DFT results

MgScRh (I4mm) / GGA-PBEsol / calculated bandgap energy 0.00 eV
NbTiN2 (Pmc21) / r²SCAN / calculated bandgap energy 0.00 eV
CsCl-type IrAl / M06-SX / calculated bandgap energy 0.00 eV
omega-phase columbium, +3% [1-100] uniaxial strain, lateral dimensions fixed / HSE06 / calculated bandgap energy 0.00 eV; vs measured: unstrained Nb (Im-3m): band gap = 0 eV (a metal, no gap)